DFT results

With HSE03, we obtain for AlGaO3 (R3c) (remark: doubtful: it includes the strain energy of another functional's geometry) a ΔE_mix vs. R-3c Al2O3 and R-3c Ga2O3 of 6.145 meV per atom.